First-principles data

## unsupported (100) nanosheet comprising 6 cationic layers of orthorhombic Pca21-HfO<sub>2</sub>, polar axis c, 1×2 cell, bare, doped with 1 Al for Hf and 1 F for O per 51 Å² cell, dopants in the second cation layer
r2SCAN+rVV10 results
remark: not checked against measurements; includes a lasting rearrangement of the host
average effective coordination number of Al: 5.9
average Al bond length: 1.901 Å
mean QTAIM charge of Al: 2.53 e
mean cation-only coordination number of F: 2
average F bond length: 2.060 Å
mean QTAIM charge of F: -0.86 e

## N_O defect near the interface of SiO<sub>2</sub> with the polar faces of Al<sub>0.25</sub>Ga<sub>0.75</sub>N, 1.1 Å into the amorphous SiO2 from interface 1, the metal face, (0001), of Al0.25Ga0.75N against SiO2, at a site bonded to 1 Al + 1 Si
HSE06 results
remark: one site in one model; this method missed its lab check
(+1/0) charge transition level above the a-SiO<sub>2</sub> VBM: 2.67 eV
E<sub>c</sub> − E(+1/0), amorphous SiO<sub>2</sub>: 4.81 eV
thermodynamic charge-state transition energy (0/-1) from the valence band top of Al<sub>0.25</sub>Ga<sub>0.75</sub>N: 2.64 eV
trap level (0/-1) below E<sub>C</sub> of Al<sub>0.25</sub>Ga<sub>0.75</sub>N: 1.08 eV
(0/-1) charge transition level above the a-SiO<sub>2</sub> VBM: 3.63 eV
E<sub>c</sub> − E(0/-1), amorphous SiO<sub>2</sub>: 3.84 eV

## NbC in Fm-3m, nitrogen trapped by the carbon vacancy, N next to 6 Nb
r2SCAN results
remark: rough, from a coarse k-mesh
trace of the relaxation volume tensor: -0.6 Å^3

## diamond cubic Si in Fd-3m, In on Si's site next to Pt on Si's site, net spin 0 μB at charge +1 and 1 μB at charge 0
HISS results
remark: such values missed their lab check
E<sub>em</sub> for electron capture at q = +1 (vertical, if radiative): 0.76 eV
vertical excitation energy from the defect level to the CBM, initial charge state 0: 1.10 eV
vertical photoluminescence energy for hole capture at charge 0: 0.32 eV
vertical valence-band-to-defect transition energy, initial charge +1: 0.66 eV

## aqueous cleavage of the Si-H bond of SiH-H on an edge of a ten-atom cage cut from silicon and capped with H, as on a (100) face (a cluster model of silicon) by HF2⁻ with NH4⁺, 3 further explicit waters, etchant at 1 mol/L, its parts already together, associative path
ωB97M-V/SMD//B3LYP-D4 results
remark: this method missed its lab check
gas-phase electronic term ΔE‡_gas of the Gibbs energy of activation at 25 °C: 63.0 kJ mol⁻¹
implicit-solvent correction to the activation free energy at 25 °C: -34.7 kJ mol⁻¹
ΔZPE‡ at 25 °C: 2.5 kJ mol⁻¹
thermal enthalpy contribution to ΔG‡ at 25 °C: 1.2 kJ mol⁻¹
ΔG‡ − ΔH‡ at 25 °C (entropic term, −TΔS‡): 52.2 kJ mol⁻¹

## subsurface interstitial S under the Ti(0001) surface, 1.9 S atoms/nm², most stable site 2.15 to 4.3 Å deep
r2SCAN+rVV10 on rescaled rev-vdW-DF2 geometries results
remark: the same calculation in rev-vdW-DF2 missed its lab check on pure metals; magnetic, but relaxed without spin
absorption energy (S referenced to gas-phase H<sub>2</sub>S − H<sub>2</sub>, negative = exothermic): -2.49 eV
ΔE vs. S(ads): 1.24 eV

## monoclinic HfO2 in P21/c, Si on Hf's site next to Si on Hf's site, charge -1, spin 1/2, about C1 symmetry, nucleus: O with 1 Si at 1.67 Å and 2 Hf at 2.12 to 2.19 Å, 1.67 Å from the atom with the most spin
HSE06 results
remark: this charge is never the stable one
¹⁷O principal hyperfine coupling constant (smallest in magnitude): -44.3 MHz
oxygen-17 hyperfine interaction tensor eigenvalue with the middle absolute value: -45.4 MHz
¹⁷O HFC principal value A<sub>ii</sub> (greatest in magnitude): -67.8 MHz
core-polarization contribution to the ¹⁷O isotropic hyperfine coupling constant: 4.86 MHz

## In-Ga-O in the amorphous phase (In:Ga at. ratio 1:1), O atom (bonded to 3 In; 3.85 Å from the defect) at interstitial H (charge -1; as H on metal; nearest metals Ga at 1.7 Å, In at 1.8 Å, Ga at 2.7 Å, In at 3.1 Å and Ga at 3.3 Å)
r2SCAN results
remark: not checked against measurements; a learned potential made the glass; usually not the lowest form at this charge; includes a lasting rearrangement of the glass; without the cell's charged background, about 0.2 eV higher per unit of positive charge; with the core hole its sign may differ
initial-state O 1s core-level binding energy shift relative to the O average in the defect-free film: -0.29 eV
ΔE<sub>B</sub>(O 1s, initial state) with respect to the same site in the defect-free cell: -0.01 eV

## SiH<sub>2</sub>Cl<sub>2</sub>* → SiH<sub>2</sub>Cl* + Cl* on Si-precovered Co/Si-terminated CoSi(100) (13.7 Si/nm²), 1.17 nm² cell
harmonic transition-state theory on r2SCAN+rVV10//rev-vdW-DF2 results
remark: the same calculation in rev-vdW-DF2 missed its lab check on clean surfaces' barriers; the slab's lower magnetic state isn't used
200 °C forward rate constant, log10(k/s⁻¹): 4.5
300 °C forward rate constant, log10(k/s⁻¹): 5.8
400 °C forward rate constant, log10(k/s⁻¹): 6.7
log₁₀(k_−1/s⁻¹), reverse step, per site with θ = 1 for each reacting adsorbate, T = 300 °C: -3.1
log10 of the reactive sticking coefficient at 300 °C: -6.7

## 2H-MoSe<sub>2</sub> (P63/mmc) doped on the Se site to Sb/(Sb + Se) = 6.25% (2.0×10²¹ cm⁻³), bulk layered crystal, periodic array of neutral dopants, at the undoped r2SCAN+rVV10 lattice, no spin-orbit coupling
TASK on r2SCAN+rVV10 geometries results
remark: not checked against measurements
Sb-projected weight of the conduction-band edge: 1.9 %
energy of the minority-spin conduction band edge relative to the majority-spin edge: 0.048 eV

## gas-phase reaction In(CH<sub>3</sub>)<sub>3</sub> + PH<sub>3</sub> → In(CH<sub>3</sub>)<sub>2</sub>(PH<sub>2</sub>) + CH<sub>4</sub>
r2SCAN-D4//ωB97X-D3(BJ) results
298 K reaction enthalpy: -84.2 kJ mol⁻¹

## wurtzite AlN in P6<sub>3</sub>mc, substitutional hafnium impurity at the aluminum site (Hf<sub>Al</sub>), charge 0, spin 1/2, about Cs symmetry, nucleus: N with 4 Al at 1.87 to 1.90 Å, 3.55 Å from the atom with the most spin
DD-PBE0 on HSE06 geometries results
isotropic hyperfine parameter A<sub>iso</sub> of ¹⁴N: 24.6 MHz
dipolar hyperfine coupling T of ¹⁴N (A∥ = A<sub>iso</sub> + 2T): 1.68 MHz
C<sub>Q</sub>(¹⁴N): 0.14 MHz
site spin magnetisation (Voronoi-cell integration): 0.047 electrons

## the aqueous cleavage of the Si-H bond of Si-H at a corner of a ten-atom cage cut from silicon and capped with H, as on a (111) face (a cluster model of silicon) by water (helped by NH3), 3 further explicit waters, etchant at 1 mol/L, associative path
PBE0-D3(BJ)/SMD//B3LYP-D4 results
remark: this method missed its lab check
effective activation Gibbs energy at 25 °C (maximum rise above the lowest preceding minimum, reactants included): 106.4 kJ mol⁻¹
per-bond log10 TST rate (rate in s⁻¹) for 1 M etchant at T = 25 °C: -5.8

## clean InP(110), neutral Ge atom on In's site, 1.47 nm² cell
HSE06-D3(BJ)//r2SCAN+rVV10 results
remark: r2SCAN+rVV10 missed its lab check; may include the trapping of the dopant's carrier
segregation energy from the 6th layer to the outermost layer, negative when segregation is favoured: -0.80 eV
ΔE<sub>seg</sub>(L6→L2), negative for favourable segregation: -0.30 eV
E<sub>seg</sub> (layer 6 → layer 3), negative if favorable: -0.09 eV
fourth-layer segregation energy, referenced to the sixth layer, negative if favourable: -0.01 eV

## one strontium atom on free-standing graphene with a six-atom hole (one ring) whose 6 rim atoms each carry one fluorine atom
rev-vdW-DF2 on r2SCAN+rVV10 geometries results
remark: the same calculation in r2SCAN+rVV10 missed its lab check
E<sub>TS</sub> − E<sub>free</sub> atom for penetration through the sheet: -1.13 eV
transition-state energy of through-layer migration, adatom on the pristine layer as reference: -0.20 eV

## zinc-blende GaAs in F-43m, Mg on Ga's site next to N on As's site, in its lowest form at each charge
HSE06 results
relaxation volume for q = -1, E<sub>F</sub> at the VBM: -24.4 Å^3
ΔV<sub>rel</sub> (q = -1, E<sub>F</sub> = E<sub>C</sub>): -43.3 Å^3
formation energy shift per percent of tensile biaxial (001) strain, q = -1, at E<sub>F</sub> = E<sub>V</sub>: 126 meV/%
strain derivative of the defect formation energy for uniaxial stress along [110] (tensile strain positive), charge state -1, E<sub>F</sub> at the VBM, minimum over defect orientations: 52 meV/%
strain coefficient of the formation energy (tension positive) for uniaxial loading along [110] with free lateral relaxation, most positive over orientations, charge -1, Fermi level at E<sub>V</sub>: 72 meV/%

## AlSb (F-43m) at a substitutional O doping level of 5.4×10²⁰ cm⁻³ (Sb-site dopant fraction x = 3.12%), periodic array of neutral dopants, at the undoped r2SCAN+rVV10 lattice, site symmetry 3m, no spin-orbit coupling
LAK on r2SCAN geometries results
remark: not checked against measurements
magnetic moment per impurity atom: 1 μ_B
μ(O): 0.04 μ_B
magnetic moment μ<sub>NN</sub> on the neighbors of O: 0.17 μ_B

## Ge-Ge + 2F complex at a regular bond near the nitrided GeO<sub>2</sub>/Ge(001) interface, 1.1 Å into the Ge from interface 2
r2SCAN results
remark: one site in one model; not checked against measurements
binding energy (positive if bound) relative to 2 separate atoms of interstitial F 7.0 Å into the Ge (Fermi level at the VBM of Ge): 2.02 eV
binding energy (positive if bound) relative to 2 separate atoms of interstitial F 7.0 Å into the Ge (Fermi level at mid-gap of Ge): 1.75 eV
binding energy (positive if bound) relative to 2 separate atoms of interstitial F 7.0 Å into the Ge (Fermi level at the CBM of Ge): 1.49 eV

## Mg/InAs(110) (single adatom, bare surface)
PBEsol results
remark: the same calculation in r2SCAN+rVV10 missed its lab check on metal adatoms; the adatom is metastable, as it's lower once it enters or rearranges the surface
adsorption energy referenced to the isolated gas-phase atom (negative if bound): -1.567 eV

## β-Si<sub>3</sub>N<sub>4</sub>(0001) with NH<sub>2</sub> at 6.0 × 10¹⁴ cm⁻² and NH at 6.0 × 10¹⁴ cm⁻², reaction Al-N-H* + SiH2Cl2 → Al-N-SiH2Cl* + HCl (next cycle's ligand exchange; following N-H* + AlMe3 → N-AlMe2* + CH4 and then N-AlMe2* + NH3 → N-AlMe(NH2)* + CH4 and then N-AlMe(NH2)* + NH3 → N-Al(NH2)2* + CH4; the grafted Al is bonded to one N and two NH2 of the surface), 1.50 nm² cell
r2SCAN+rVV10 results
post-reaction HOMO level of the slab relative to E<sub>vac</sub> (any gaseous by-product removed): -4.98 eV
E<sub>LUMO</sub> of the reacted slab vs. vacuum (any gas-phase product removed): -1.13 eV
change in outward dipole moment per cell from the pre-reaction to the post-reaction surface (any gaseous product removed): -0.45 e Å

## second transition state in the aqueous cleavage of the Si-O bond of SiF3-OAl(OH)2(H2O) (a cluster model of a silicate of Al) by OH⁻, 3 further explicit waters, etchant at 1 mol/L, associative path; at this point: 2 H transfers
B3LYP-D4/C-PCM results
Si–O distance to the leaving group: 1.613 Å
absolute value of the imaginary frequency: 645 cm⁻¹

## the transition state of the gas-phase protolysis Al(C2H5)3 + HBr → Al(C2H5)2Br + C2H6, singlet path
ωB97X-D3(BJ) results
forming H–C bond length: 1.78 Å
H–C Mayer bond order (forming bond): 0.13

## HfF4(100), ligand transfer F* + Al(CH3)3 → CH3* + AlF(CH3)2, which hands CH3 to a top Hf atom (originally bonded to 6 F; already with 1 CH3 in place of as many F), 1.52 nm² cell
rev-vdW-DF2//r2SCAN+rVV10 results
remark: not checked against measurements
lowest bound-state energy found, referenced to the separated reactants: -1.07 eV

## gas-phase reaction SiBr<sub>3</sub>NH<sub>2</sub> + NH<sub>3</sub> → SiBr<sub>2</sub>(NH<sub>2</sub>)<sub>2</sub> + HBr
transition-state theory with Eckart tunneling on r2SCAN-D4//ωB97X-D3(BJ) results
remark: the same calculation in ωB97M-V missed its lab check on rates
log₁₀[k<sub>∞</sub>(100 °C)/(cm³ molec⁻¹ s⁻¹)]: -16.3
log₁₀[k<sub>∞</sub>(200 °C)/(cm³ molec⁻¹ s⁻¹)]: -15.9
log₁₀[k<sub>∞</sub>(300 °C)/(cm³ molec⁻¹ s⁻¹)]: -15.6
log₁₀[k<sub>∞</sub>(400 °C)/(cm³ molec⁻¹ s⁻¹)]: -15.4